First-principles data

- alpha-aluminum oxide (R-3c, no. 167), complex of a substitutional Hf impurity at the Al site and the O vacancy (Hf_Al–V_O), charge -2, spin 1/2, about C1 symmetry, nucleus: Al with 3 O at 1.78 to 1.88 Å, 2.57 Å from the atom with the most spin: PBEsol on HSE06 geometries quadrupole coupling eQVzz/h of ²⁷Al -13.8 MHz, net spin on the atom (in its Voronoi cell) 0.052 electrons
- aluminum nitride (AlN), substitutional Ir impurity at the Al site (Ir_Al), charge 0, spin 1, about C3v symmetry, nucleus: Al with 4 N at 1.85 to 1.89 Å, 3.16 Å from the atom with the most spin, mean of 6 alike: DD-PBE0 on HSE06 geometries quadrupole coupling eQVzz/h of ²⁷Al -2.86 MHz, net spin on the atom (in its Voronoi cell) 0.019 electrons
- ferroelectric orthorhombic hafnia, complex of a substitutional Al impurity at the Hf site and a substitutional N impurity at the O site (Al_Hf–N_O), charge -1, spin 1/2, on the O site with 3 Hf at a mean 2.10 Å, about C1 symmetry, nucleus: Al with 5 O at 1.92 to 2.09 Å and 1 N at 1.97 Å, part of the defect, 1.97 Å from the atom with the most spin: PBEsol on HSE06 geometries (remark: the electron may be partly the host's own) quadrupole coupling eQVzz/h of ²⁷Al -6.63 MHz, net spin on the atom (in its Voronoi cell) -0.003 electrons